First-principles data

hybrid DFT (HSE06) predicts that CoDy3GaSe7 (10-10) (P63, no. 173) (a half layer of Co termination above Se, Se, Se, Dy, Dy, Se, GaSe, Dy, Se, Se, Se, Se, Dy, GaSe, Se, Dy, Dy, Se, Se, Se and 2 Co, from the bulk band edges) (remark: 4f levels left out) has an E_vac − E_VBM of 6.03 eV.
DD-RSH-CAM gives a Zr_Y center in As2LaO2YZn2 (P4mm, no. 99) an E(+/0) - E_VBM of 1.34 eV and a donor ionization energy (+/0) of 0.45 eV.